Relaxed structures from a DFT study of the reaction O-AlMeCl* + H2O → O-AlCl(OH)* + CH4 (co-reactant's ligand exchange; following O-H* + AlMe2Cl → O-AlMeCl* + CH4; the grafted Al is bonded to two O and one OH of the surface) on hydroxylated monoclinic HfO2(001), with 7.6 bridging OH per nm²

They can include metastable forms, forms that only their symmetry keeps from distorting, and reference structures, such as a clean host or a free molecule. Many lattices were held, and may come from another functional. Learned potentials proposed many of the starting structures, and made any amorphous part.

A slab (1 Al, 1 Cl, 16 H, 32 Hf and 73 O atoms), relaxed in r2SCAN+rVV10 with the first 36 atoms held:
123
Lattice="10.179 0 0 0 10.3684 0 0 0 27.5" pbc="T T F"
H 3.292 1.962 6
H 8.381 1.962 6.001
H 3.289 7.146 6
H 8.379 7.145 6
O 3.831 1.323 6.473
O 8.92 1.324 6.473
O 3.829 6.508 6.472
O 8.919 6.507 6.472
H 0.565 0.193 6.641
H 5.654 0.192 6.641
H 0.564 5.377 6.64
H 5.653 5.374 6.643
O 4.339 3.886 6.775
O 9.429 3.885 6.775
O 4.34 9.07 6.774
O 9.429 9.07 6.774
O 1.188 0.791 7.1
O 6.277 0.791 7.099
O 1.187 5.975 7.099
O 6.276 5.973 7.1
Hf 2.993 4.966 7.691
Hf 8.083 4.966 7.691
Hf 2.994 10.15 7.691
Hf 8.083 10.15 7.691
Hf 5.069 2.406 7.925
Hf 10.158 2.406 7.924
Hf 5.069 7.59 7.924
Hf 10.158 7.59 7.924
O 1.733 3.438 8.218
O 6.823 3.437 8.218
O 1.733 8.621 8.218
O 6.823 8.621 8.218
O 3.591 1.225 9.029
O 8.681 1.225 9.029
O 3.592 6.409 9.028
O 8.681 6.409 9.028
O 4.032 3.886 9.31
O 9.124 3.888 9.314
O 4.034 9.069 9.302
O 9.123 9.071 9.304
O 0.813 1.648 9.826
O 5.905 1.645 9.823
O 0.812 6.828 9.836
O 5.904 6.826 9.821
Hf 2.458 2.779 10.201
Hf 7.552 2.772 10.196
Hf 2.465 7.957 10.196
Hf 7.552 7.954 10.191
Hf 4.693 0.219 10.647
Hf 9.786 0.219 10.644
Hf 4.697 5.402 10.647
Hf 9.796 5.399 10.664
O 6.393 4.267 10.934
O 1.294 9.445 10.933
O 6.38 9.44 10.934
O 1.301 4.263 10.96
O 3.123 1.334 11.596
O 8.22 1.329 11.588
O 3.128 6.51 11.601
O 8.22 6.515 11.602
O 3.623 3.849 11.88
O 8.709 3.841 11.885
O 3.615 9.024 11.855
O 8.703 9.029 11.856
O 0.363 0.905 12.514
O 5.447 0.911 12.503
O 5.465 6.097 12.501
O 0.354 6.079 12.552
Hf 7.136 4.942 12.806
Hf 2.053 10.128 12.803
Hf 7.138 10.146 12.795
Hf 2.074 4.955 12.85
Hf 9.357 7.592 13.25
Hf 4.266 2.397 13.264
Hf 9.391 2.391 13.269
Hf 4.268 7.561 13.259
O 0.873 3.507 13.626
O 5.968 3.477 13.582
O 0.839 8.692 13.606
O 5.927 8.716 13.628
O 7.817 1.267 14.149
O 2.697 1.277 14.162
O 2.709 6.478 14.183
O 7.782 6.458 14.183
O 3.154 9.125 14.406
O 8.239 9.132 14.414
O 8.272 3.932 14.468
O 3.196 3.95 14.476
O 5.019 1.671 15.192
O 10.105 1.746 15.243
O 5.021 6.908 15.173
O 10.024 6.972 15.255
Hf 6.713 2.746 15.5
Hf 1.698 2.765 15.536
Hf 1.655 7.934 15.519
Hf 6.73 7.97 15.481
Hf 8.869 5.395 15.737
Hf 3.731 0.187 15.766
Hf 8.835 0.23 15.773
Hf 3.773 5.426 15.936
O 5.567 4.247 16.286
O 0.445 4.407 16.287
O 0.472 9.584 16.326
O 5.559 9.557 16.327
O 2.404 1.269 16.706
O 7.534 1.356 16.715
H 1.084 5.078 16.661
O 2.2 6.408 16.676
O 7.409 6.413 16.76
H 6.17 10.116 16.844
H 1.099 10.198 16.767
O 2.941 8.958 16.945
O 7.986 9 16.932
O 2.857 3.826 17.033
O 7.902 3.991 17.092
H 3.508 8.326 17.401
H 3.36 3.175 17.531
H 8.471 8.436 17.539
Al 6.386 5.174 17.6
H 8.316 3.383 17.715
O 4.815 6.144 17.739
H 4.368 6.114 18.59
Cl 6.608 4.7 19.686

A slab (1 Al, 1 Cl, 16 H, 32 Hf and 73 O atoms), relaxed in r2SCAN+rVV10 with the first 36 atoms held:
123
Lattice="10.179 0 0 0 10.3684 0 0 0 27.5" pbc="T T F"
H 3.292 1.962 6
H 8.381 1.962 6.001
H 3.289 7.146 6
H 8.379 7.145 6
O 3.831 1.323 6.473
O 8.92 1.324 6.473
O 3.829 6.508 6.472
O 8.919 6.507 6.472
H 0.565 0.193 6.641
H 5.654 0.192 6.641
H 0.564 5.377 6.64
H 5.653 5.374 6.643
O 4.339 3.886 6.775
O 9.429 3.885 6.775
O 4.34 9.07 6.774
O 9.429 9.07 6.774
O 1.188 0.791 7.1
O 6.277 0.791 7.099
O 1.187 5.975 7.099
O 6.276 5.973 7.1
Hf 2.993 4.966 7.691
Hf 8.083 4.966 7.691
Hf 2.994 10.15 7.691
Hf 8.083 10.15 7.691
Hf 5.069 2.406 7.925
Hf 10.158 2.406 7.924
Hf 5.069 7.59 7.924
Hf 10.158 7.59 7.924
O 1.733 3.438 8.218
O 6.823 3.437 8.218
O 1.733 8.621 8.218
O 6.823 8.621 8.218
O 3.591 1.225 9.029
O 8.681 1.225 9.029
O 3.592 6.409 9.028
O 8.681 6.409 9.028
O 4.032 3.885 9.311
O 9.123 3.888 9.313
O 4.035 9.07 9.302
O 9.122 9.071 9.304
O 5.906 1.641 9.824
O 0.811 1.651 9.829
O 0.81 6.832 9.837
O 5.906 6.822 9.82
Hf 2.458 2.778 10.202
Hf 7.553 2.77 10.197
Hf 2.466 7.957 10.195
Hf 7.551 7.955 10.191
Hf 4.694 0.219 10.648
Hf 9.786 0.219 10.646
Hf 4.697 5.402 10.647
Hf 9.795 5.398 10.662
O 6.385 4.255 10.943
O 1.298 9.45 10.929
O 6.377 9.437 10.942
O 1.304 4.266 10.954
O 3.125 1.332 11.595
O 8.218 1.328 11.591
O 3.13 6.509 11.596
O 8.22 6.515 11.599
O 3.622 3.847 11.883
O 8.708 3.839 11.88
O 3.619 9.021 11.855
O 8.701 9.031 11.855
O 0.36 0.9 12.518
O 5.447 0.915 12.512
O 0.352 6.075 12.549
O 5.468 6.1 12.498
Hf 7.136 4.943 12.807
Hf 2.071 4.956 12.846
Hf 2.056 10.131 12.8
Hf 7.136 10.143 12.804
Hf 9.359 7.596 13.245
Hf 4.268 2.399 13.27
Hf 9.385 2.389 13.27
Hf 4.275 7.562 13.258
O 0.876 3.499 13.62
O 5.947 3.506 13.619
O 0.849 8.687 13.593
O 5.934 8.706 13.638
O 2.7 1.28 14.163
O 7.805 1.272 14.153
O 2.723 6.477 14.169
O 7.785 6.461 14.177
O 3.162 9.13 14.401
O 8.242 9.13 14.415
O 8.265 3.931 14.45
O 3.194 3.96 14.48
O 5.003 1.697 15.215
O 10.094 1.749 15.248
O 5.026 6.89 15.192
O 10.034 6.977 15.233
Hf 1.695 2.754 15.538
Hf 6.703 2.761 15.523
Hf 1.662 7.934 15.507
Hf 6.738 7.951 15.495
Hf 8.902 5.387 15.711
Hf 3.733 0.182 15.772
Hf 8.824 0.229 15.775
Hf 3.773 5.403 15.923
O 0.469 4.407 16.274
O 0.464 9.582 16.312
O 5.569 9.565 16.307
O 5.576 4.286 16.392
H 1.112 5.094 16.627
O 2.186 6.38 16.631
O 2.389 1.254 16.706
O 7.505 1.341 16.711
H 1.094 10.199 16.746
O 7.467 6.39 16.76
H 6.176 10.135 16.818
O 2.936 8.948 16.93
O 7.987 8.99 16.935
O 2.869 3.809 17.019
O 7.97 3.944 17.043
H 3.458 8.342 17.472
H 8.484 8.426 17.534
H 3.359 3.191 17.568
H 8.378 3.371 17.703
Al 6.553 5.11 17.675
Cl 4.733 6.448 18.225
O 6.909 4.599 19.279
H 6.391 4.926 20.013
